Task: estimate the DFT-r2SCAN result for YNb₂Si₂ [I4/mmm, no. 139].
Answer: R(450 nm) 51 %, R(550 nm) 53 %, R(633 nm) 54 % and R(650 nm) 54 %

Q: What does DFT-r2SCAN give for Ca₅PdAg₂ [Pbam, no. 55]?
A: The R(450 nm) is 57 %, the R(550 nm) is 66 %, the R(633 nm) is 72 % and the R(650 nm) is 72 %.

Task: estimate the DFT-r2SCAN result for In₅Ga₅Sn [P-6m2, no. 187].
Answer: R(450 nm) 88 %, R(550 nm) 88 %, R(633 nm) 87 % and R(650 nm) 87 %

Q: What does DFT-r2SCAN give for Sc₆As₂P₃Te [C2/m, no. 12]?
A: The R(450 nm) is 38 %, the R(550 nm) is 40 %, the R(633 nm) is 39 % and the R(650 nm) is 39 %.

Task: estimate the DFT-r2SCAN result for BaNiRhSn₂ [I-4m2, no. 119].
Answer: R(450 nm) 41 %, R(550 nm) 45 %, R(633 nm) 47 % and R(650 nm) 45 %

Task: estimate the DFT-r2SCAN result for CaZr₂Pt₂ [I4/mmm, no. 139].
Answer: R(450 nm) 44 %, R(550 nm) 44 %, R(633 nm) 40 % and R(650 nm) 42 %

Q: What does DFT-r2SCAN give for ScAgZn [P6₃/mmc, no. 194]?
A: The R(450 nm) is 50 %, the R(550 nm) is 53 %, the R(633 nm) is 57 % and the R(650 nm) is 59 %.

Task: estimate the DFT-r2SCAN result for Pd3Au7 [C2/m].
Answer: R(450 nm) 53 %, R(550 nm) 55 %, R(633 nm) 60 % and R(650 nm) 61 %

Q: What does DFT-r2SCAN give for Nb₃MoCo₂ [Fmm2, no. 42]?
A: The R(450 nm) is 59 %, the R(550 nm) is 61 %, the R(633 nm) is 65 % and the R(650 nm) is 65 %.

Task: estimate the DFT-r2SCAN result for HfTi₂Ga [P4/mmm, no. 123].
Answer: R(450 nm) 55 %, R(550 nm) 58 %, R(633 nm) 59 % and R(650 nm) 60 %

Task: estimate the DFT-r2SCAN result for MgZr₂Ir₂ [P4/mbm, no. 127].
Answer: R(450 nm) 51 %, R(550 nm) 47 %, R(633 nm) 46 % and R(650 nm) 47 %

Q: What does DFT-r2SCAN give for V₂P [P-62m, no. 189]?
A: The R(450 nm) is 59 %, the R(550 nm) is 59 %, the R(633 nm) is 63 % and the R(650 nm) is 65 %.

Task: estimate the DFT-r2SCAN result for V2FeB2 [Immm].
Answer: R(450 nm) 50 %, R(550 nm) 53 %, R(633 nm) 55 % and R(650 nm) 55 %

Q: What does r²SCAN+rVV10 give for CaPtBr₅ [C2/c, no. 15]?
A: The R(450 nm) is 21 %, the R(550 nm) is 27 %, the R(633 nm) is 33 % and the R(650 nm) is 34 %.

Task: estimate the DFT-r2SCAN result for LaAg₂GaAl [P4/nmm, no. 129].
Answer: R(450 nm) 50 %, R(550 nm) 57 %, R(633 nm) 60 % and R(650 nm) 62 %

Task: estimate the DFT-r2SCAN result for CoFeN₂ [R3m, no. 160].
Answer: R(450 nm) 51 %, R(550 nm) 55 %, R(633 nm) 55 % and R(650 nm) 55 %

Task: estimate the DFT-r2SCAN result for BaSi [Cmcm, no. 63].
Answer: R(450 nm) 43 %, R(550 nm) 42 %, R(633 nm) 37 % and R(650 nm) 36 %

Task: estimate the DFT-r2SCAN result for V₄AuGaC₂ [P-6m2, no. 187].
Answer: R(450 nm) 50 %, R(550 nm) 54 %, R(633 nm) 59 % and R(650 nm) 58 %

Q: What does DFT-r2SCAN give for AgSbSe₂ [I4₁/amd, no. 141]?
A: The R(450 nm) is 61 %, the R(550 nm) is 58 %, the R(633 nm) is 60 % and the R(650 nm) is 60 %.

Task: estimate the DFT-r2SCAN result for ScNiAs₂ [P4/nmm, no. 129].
Answer: R(450 nm) 53 %, R(550 nm) 52 %, R(633 nm) 58 % and R(650 nm) 58 %

Q: What does r²SCAN+rVV10 give for Y₃Te₂Se [C2/m, no. 12]?
A: The R(450 nm) is 15 %, the R(550 nm) is 34 %, the R(633 nm) is 52 % and the R(650 nm) is 56 %.

Task: estimate the DFT-r2SCAN result for TiPtZn2 [P21/m].
Answer: R(450 nm) 44 %, R(550 nm) 54 %, R(633 nm) 58 % and R(650 nm) 58 %

Task: estimate the DFT-r2SCAN result for Zn₃In [Cmcm, no. 63].
Answer: R(450 nm) 87 %, R(550 nm) 86 %, R(633 nm) 83 % and R(650 nm) 82 %

Q: What does DFT-r2SCAN give for Hf₂AuGa₃ [Cm, no. 8]?
A: The R(450 nm) is 50 %, the R(550 nm) is 50 %, the R(633 nm) is 49 % and the R(650 nm) is 49 %.

Q: What does DFT-r2SCAN give for SrFe₂Ga₉ [P6/mmm, no. 191]?
A: The R(450 nm) is 60 %, the R(550 nm) is 63 %, the R(633 nm) is 59 % and the R(650 nm) is 58 %.

Task: estimate the DFT-r2SCAN result for Ca2YNi4Ga2 [C2/m].
Answer: R(450 nm) 54 %, R(550 nm) 56 %, R(633 nm) 58 % and R(650 nm) 59 %

Task: estimate the DFT-r2SCAN result for Mg₆Zn₆In [Immm, no. 71].
Answer: R(450 nm) 87 %, R(550 nm) 86 %, R(633 nm) 87 % and R(650 nm) 87 %

Task: estimate the DFT-r2SCAN result for MgTi₃ [P-6m2, no. 187].
Answer: R(450 nm) 52 %, R(550 nm) 53 %, R(633 nm) 60 % and R(650 nm) 60 %

Task: estimate the DFT-r2SCAN result for La2Pd2Zn [P4/mbm].
Answer: R(450 nm) 44 %, R(550 nm) 53 %, R(633 nm) 60 % and R(650 nm) 61 %

Task: estimate the DFT-r2SCAN result for YAgSb2 [P4/nmm].
Answer: R(450 nm) 46 %, R(550 nm) 46 %, R(633 nm) 47 % and R(650 nm) 47 %

Task: estimate the DFT-r2SCAN result for Cu₄Zn₃Ga [P4/mmm, no. 123].
Answer: R(450 nm) 57 %, R(550 nm) 52 %, R(633 nm) 48 % and R(650 nm) 58 %

Task: estimate the DFT-r2SCAN result for Mo₅CrSi₂ [P-4m2, no. 115].
Answer: R(450 nm) 58 %, R(550 nm) 61 %, R(633 nm) 61 % and R(650 nm) 61 %